{"formula": "4H-silicon carbide", "sg": "P6_3mc", "case": "Be–Be complex (Be_Si–Be_Si), lowest-energy configuration for each charge state", "xc": "HSEsol", "remark": "the pair may not be bound; not checked against measurements", "trace of the relaxation volume tensor for q = -2, EF at the VBM [Å³]": -0.7, "Ω_rel for q = -2 with EF at the conduction-band minimum [Å³]": -1.5, "biaxial strain coefficient of the formation energy ((001) plane, tensile strain positive) in charge state -2, Fermi energy at the valence-band maximum [meV/%]": 128, "dE_f/dε for uniaxial stress ∥ [100] (ε > 0 in tension, q = -2, EF = E_VBM, min. over orientations) [meV/%]": 11, "maximum strain derivative of the defect formation energy over orientations, uniaxial tension along [100], charge state -2, Fermi level at the VBM [meV/%]": 116}
{"formula": "gallium arsenide", "case": "Te–H complex (Te_As–H_i), lowest-energy configuration for each charge state", "xc": "hybrid DFT (HSE06)", "remark": "the pair may not be bound", "trace of the relaxation volume tensor for q = +2, EF at the VBM [Å³]": 27.7, "Ω_rel for q = +2 with EF at the conduction-band minimum [Å³]": 65.5, "lowest (most negative or least positive) strain derivative of the formation energy among defect orientations, (001) biaxial tension, charge state +2, Fermi level at the valence band maximum [meV/%]": -148, "upper bound over defect orientations of the formation energy change per unit tensile biaxial strain in the (001) plane, charge +2, Fermi level at VBM [meV/%]": -132, "dE_f/dε for uniaxial stress ∥ [110] (ε > 0 in tension, q = +2, EF = E_VBM, min. over orientations) [meV/%]": -87, "maximum strain derivative of the defect formation energy over orientations, uniaxial tension along [110], charge state +2, Fermi level at the VBM [meV/%]": -59}